Computed values

low-density amorphous InGaZnO₄ (5.24 g/cm³) with an O vacancy, 168-atom sample no. 2, Fermi level at the conduction band minimum, against ½O2
functional: DD-PBE0
remark: a learned potential made the glass; not checked against measurements
formation energy at the most stable site (charge +2): 3.36 eV
formation energy at the most stable site (charge 0): 2.19 eV